Calculated properties

## Sn-decorated bcc Mo Σ3(110) twist GB, one impurity atom per 0.84 nm²
r2SCAN results
remark: this method missed its lab check
segregation energy from a substitutional site in bulk Mo (negative if bound) (most stable site): -0.14 eV